With GGA-PBEsol, we obtain for MoV3Se8 in C2/m a formation energy per atom of -0.58 eV per atom.
In the lab, Cu2Te (phase not stated) shows a formation enthalpy of -10 kcal/mol (298 K). With RPBE, we obtain for copper(I) telluride in Imm2 a formation energy per atom of 0.07 eV per atom.
Calculations on Hf₃TiSe₈ in P4̄m2 with GGA-PBE yield a formation energy per atom of -0.95 eV per atom.
Calculations on Ba₂ZrTiO₆ in P4/mmm (-1.6% (100) biaxial strain) with PET-OMat-S (machine-learned potential) yield an E(ε) − E(0) of 7.411 meV atom⁻¹ and a mean in-plane stress (negative in compression) of -5.394 GPa.
With r²SCAN, we obtain for SnBiVO₅ in P1̄ a magnetization M of 0.00 μB/atom.
Calculations on Ti₃Ta₂Ru₄Cu in P4mm (+0.8% (001) biaxial strain) with MACE-MPA-0 (machine-learned potential) yield an E(ε) − E(0) of 1.480 meV atom⁻¹ and a mean in-plane stress (negative in compression) of 1.939 GPa.
Calculations on La₂GaYO₆ in R3̄ with GGA-PBE (remark: without LO-TO splitting) yield a highest-frequency Γ mode without LO–TO splitting of 631 1/cm.
Calculations on MnNi2Au in Pmm2 with GGA-PBE yield a formation energy per atom of 0.00 eV per atom.